First-principles data

PBE+D3(BJ) run on NbMoS₂Se₂ (P-6m2, hexagonal) finished: atomic volume = 19.1 Å³ per atom
DFT (PBE) run on Ta₂NbSi₆ (C222, orthorhombic), +1.6% (001) biaxial strain finished: atomic volume = 15.1 Å³ per atom
DFT (PBE) run on lanthanum yttrium oxide (P3m1, trigonal), +4.5% (10-10) biaxial strain finished: atomic volume = 15.9 Å³ per atom
PBE+U run on Na₂MgMn₃O₈ (R-3m, rhombohedral) finished: atomic volume = 11.4 Å³ per atom
PET-MAD-S 1.6 (machine-learned potential) run on GaAl₃AsSb₃ (Cm, monoclinic) finished: atomic volume = 27.7 Å³ per atom
DFT (PBE) run on ordered Zr₀.₂₅Ti₀.₇₅O₂ (Cm, monoclinic) finished: atomic volume = 12.9 Å³ per atom
r2SCAN+rVV10 run on TiPtSi (Pnma), +2% biaxial strain in the (010) plane finished: atomic volume = 14.9 Å³ per atom
PET-OMat-S (machine-learned potential) run on RuPt3GeSi3 (Pm) finished: atomic volume = 15.3 Å³ per atom